{"formula": "In₂Ag₂SnSb", "sg": "#99", "xc": "r2SCAN+rVV10", "atomic volume [Å3/atom]": 23.7}
{"formula": "Fe₂PtPd", "sg": "#123", "case": "+2.4% biaxial strain parallel to (001), zero out-of-plane strain", "xc": "hybrid DFT (HSE06)", "lowest zone-center optical phonon frequency (negative if imaginary) [cm-1]": 109.0}
{"formula": "trichromium silicide", "sg": "#223", "xc": "DFT (PBEsol)", "N(E) within ~0.4 eV of E_F [states/eV per atom]": 0.686, "highest Γ-point phonon frequency of the simulation cell [cm-1]": 425.8}
{"formula": "LaFeNiSi₂", "sg": "#119", "xc": "PBEsol+SOC", "N(E) within ~0.2 eV of E_F [states/eV per atom]": 0.814}
{"formula": "ordered Zr₄Al₀.₅In₀.₅", "sg": "#83", "xc": "PET-OMat-S (machine-learned potential)", "remark": "without LO-TO splitting", "top zone-centre optical mode [cm-1]": 264}
{"formula": "BaCdAu₂Zn", "sg": "#22", "xc": "vdW-DF-cx", "remark": "doubtful", "N(E) within ~0.4 eV of E_F [states/eV per atom]": 0.459}
{"formula": "AgTaNb2W4", "sg": "C2/m", "xc": "DFT (r2SCAN)", "atomic volume [Å3/atom]": 16.7}
{"formula": "Na₂CuSbS₄", "sg": "#121", "xc": "hybrid DFT (HSE06)", "remark": "without LO-TO splitting", "top zone-centre optical mode [cm-1]": 368}
{"formula": "La₂GaTe", "sg": "#166", "xc": "DFT (r2SCAN)", "basal-plane ρλ [10⁻¹⁶ Ω m²]": 20.80, "bulk resistivity × MFP, c direction [10⁻¹⁶ Ω m²]": 70.05}
{"formula": "Ti₆PtPd", "sg": "#200", "xc": "DFT (PBEsol)", "N(E) within ~0.2 eV of E_F [states/eV per atom]": 1.286, "arithmetic mean of the Voigt and Reuss shear moduli [GPa]": 56.30, "Young's modulus (Voigt–Reuss–Hill average) [GPa]": 151.2, "elastic stiffness c11 [GPa]": 254.9, "elastic stiffness c12 [GPa]": 113.6, "elastic stiffness c44 [GPa]": 48.33}
{"formula": "Sn₂ZnN", "sg": "#12", "xc": "DFT (r2SCAN)", "E_f [eV atom⁻¹]": 0.45}
{"formula": "Sr₂CdTeO₆", "sg": "#225", "xc": "MACE-MPA-0 (machine-learned potential)", "aggregate compressional wave velocity V_P [km s⁻¹]": 5.199, "transverse sound velocity v_t of the polycrystalline aggregate [km s⁻¹]": 2.527, "Debye characteristic temperature from elastic data [K]": 346.6}
{"formula": "Hf₃ZrCN₃", "sg": "#25", "xc": "DFT (PBEsol)", "remark": "without LO-TO splitting", "top zone-centre optical mode [cm-1]": 613}
{"formula": "Hg3ZnTe4", "sg": "I-42m", "xc": "optB88-vdW", "E_f [eV atom⁻¹]": -0.16}
{"formula": "BaRh₂Cd", "sg": "#166", "xc": "PBEsol+DMFT", "maximum dynamically screened moment of a d shell in the paramagnetic state [μ_B]": 0.114, "maximum equal-time d-shell moment [μ_B]": 1.091, "mass enhancement m*/m": 1.262}
{"formula": "AgCuIn2SeSTe2", "sg": "P1", "xc": "r2SCAN0", "enthalpy of mixing ΔH_mix from the C2 end members AgCuIn₂Se₂Te₂ and AgCuIn₂S₂Te₂ [meV/atom]": -0.832}
{"formula": "ordered Ba₀.₅Sr₀.₅AlGaO₄", "sg": "#147", "case": "+1% biaxial strain parallel to (0001), zero out-of-plane strain", "xc": "HSE06+BSE", "refractive index at 589 nm including excitonic effects": 1.855}
{"formula": "WRu₃", "sg": "#194", "xc": "DFT (PBEsol)", "electrical resistivity at 300 K [uOhm cm]": 23.3}
{"formula": "LiAgAl₂Se₄", "sg": "#121", "case": "applied [110]–[001] shear of +3.6%", "xc": "hybrid DFT (HSE06)", "computed energy gap [eV]": 2.56}
{"formula": "Co₂AlSi₃", "sg": "#224", "xc": "DFT (LDA)", "N(E) within ~0.4 eV of E_F [states/eV per atom]": 0.506, "enthalpy of mixing ΔH_mix from the Fm3̄m end members CoSi₂ and CoAl₂ [meV/atom]": -22.11}
{"formula": "Mo₂IrRh", "sg": "#139", "xc": "DFT (PBEsol)", "direction-averaged ρλ [10⁻¹⁶ Ω m²]": 7.362, "basal-plane ρλ [10⁻¹⁶ Ω m²]": 6.977, "bulk resistivity × MFP, c direction [10⁻¹⁶ Ω m²]": 8.278, "isotropic Poisson ratio (VRH)": 0.263, "aggregate compressional wave velocity V_P [km s⁻¹]": 6.309, "transverse sound velocity v_t of the polycrystalline aggregate [km s⁻¹]": 3.579}
{"formula": "LaBiAl2O6", "sg": "Imm2", "xc": "LAK", "remark": "doubtful: it includes the strain energy of another functional's geometry", "E_f [eV atom⁻¹]": -2.96}
{"formula": "Y₃Pd₂Ga", "sg": "#123", "xc": "DFT (PBEsol)", "remark": "doubtful", "300 K lattice-scattering resistivity along c [uOhm cm]": 38.06}
{"formula": "Ba₂As", "sg": "#225", "xc": "DFT (r2SCAN)", "computed energy gap [eV]": 0.00}